[r2SCAN meta-GGA] As on Ga's site with added H near the interface of Al2O3 on cation-terminated In0.5Ga0.5As(001), 3.1 Å beneath interface 1 in In0.5Ga0.5As, upper cation-terminated (001) In0.5Ga0.5As–Al2O3 interface (remark: one site in one model; the passivant doesn't stay bonded at the defect; not checked against measurements): energy gained by binding H, relative to interstitial H 7.3 Å into In0.5Ga0.5As, for E_F at the In0.5Ga0.5As valence-band edge = 0.61 eV, binding energy of H (positive for bound) referenced to the H interstitial 7.3 Å deep in In0.5Ga0.5As, E_F at midgap of In0.5Ga0.5As = 0.70 eV, binding energy (bound if positive) versus interstitial H at a depth of 7.3 Å in In0.5Ga0.5As, Fermi energy at the CBM of In0.5Ga0.5As = 0.80 eV